Formula  System  Theory  Remark  Thermochemical threshold energy at 0 K [eV]
dissociative ionization of gas-phase SiCl₂(NH₃) by electron impact to give SiCl(NH₃)⁺ + Cl + 2e⁻  -  CCSD(T)//ωB97X-D3(BJ)  not checked against measurements  10.58
gas-phase dissociative electron attachment e⁻ + TaCl(OEt) → TaCl + OEt⁻  -  PBE0-D3(BJ)//ωB97X-D3(BJ)  not checked against measurements; a ground state's spin is unsure  3.89
gas-phase ion-pair formation e⁻ + In(OMe)3 → In(OMe)2⁻ + OCH3⁺ (rearranged) + e⁻  -  PBE0-D3(BJ)//ωB97X-D3(BJ)  not checked against measurements  7.48
dissociative electron ionisation of an isolated SFBr molecule giving neutral SBr, F⁺ and 2 outgoing electrons  -  ωB97M-V//ωB97X-D3(BJ)  not checked against measurements  20.93
dissociative ionization of gas-phase CF₃CF₂CH₃ by electron impact to give CH₃CF₂CF₂⁺ + F + 2e⁻  parent molecule: 1,1,1,2,2-pentafluoropropane  PBE0-D3(BJ)//ωB97X-D3(BJ)  -  13.80
gas-phase dissociative electron attachment e⁻ + SiMe2(OMe) → SiMe2⁻ + OCH3  -  PBE0-D3(BJ)//ωB97X-D3(BJ)  not checked against measurements  3.19
gas-phase dissociative electron attachment e⁻ + Me2C=CH2 → CH3C(CH)CH3⁻ + H  parent molecule: isobutene  PBE0-D3(BJ)//ωB97X-D3(BJ)  not checked against measurements  4.06
gas-phase dipolar dissociation e⁻ + VS → V⁺ + S⁻ + e⁻  -  ωB97M-V//ωB97X-D3(BJ)  not checked against measurements; unsure, as CCSD(T) disagrees  8.60
the gas-phase ion-pair formation e⁻ + Fe(dmbd)(CO)2 → Fe(CO)2⁻ + dmbd⁺ + e⁻  dmbd: 2,3-dimethylbutadiene  r2SCAN-D4//ωB97X-D3(BJ)  not checked against measurements; a ground state's spin is unsure  9.61
dissociative electron ionisation of an isolated IrF(NH₂) molecule giving neutral Ir(NH₂), F⁺ and 2 outgoing electrons  -  B2GP-PLYP-D3(BJ)//ωB97X-D3(BJ)  not checked against measurements; a ground state's spin is unsure; spin-contaminated  21.99
the gas-phase dissociative electron attachment e⁻ + InHEt2 → InHEt + C2H5⁻  -  ωB97M-V//ωB97X-D3(BJ)  not checked against measurements  2.72
gas-phase dissociative electron attachment e⁻ + SiI(OMe) → Si(OMe) + I⁻  -  PBE0-D3(BJ)//ωB97X-D3(BJ)  not checked against measurements  0.22